Simulation summary

1. clean (0001) facet of Ru, reaction Hf(NMe2)4 → Hf(NMe2)3* + NMe2* (Hf(NMe2)4 = tetrakis(dimethylamido)hafnium) at a full inhibitor layer of chlorotrimethylsilane (bound by SiMe3Cl → SiC3H8Cl* + ½ H2; 1.9 per nm²), 1.57 nm² surface unit cell: r²SCAN+rVV10 (remark: an unconfirmed saddle; other bonds change too; the inhibitors move aside, over an unknown barrier) Bader charge of the reacting Ru atom at the transition state 0.03 e, Bader charge of the reacting Hf atom at the transition state 2.31 e, Bader charge of the reacting N atom at the transition state -1.17 e